near-interface V_Si at SiO2/4H-SiC(1-100), 1.0 Å into 4H-SiC from interface 1, site bonded to 3 C + 1 O / DFT-HSE06 (remark: one site in one model; the defect moves or rebonds away from this site; includes a wider rearrangement of the stack; this method missed its lab check) / optical transition level for charge 0 → -1 above E_V of 4H-SiC: 2.86 eV / Franck-Condon shift in the final state of the 0 → -1 charge transition: 0.60 eV / optical transition level for charge -1 → 0 above E_V of 4H-SiC: 1.64 eV / Franck-Condon shift in the final state of the -1 → 0 charge transition: 0.63 eV / mass-weighted displacement ΔQ between charge states 0 and -1: 1.3 amu^½ Å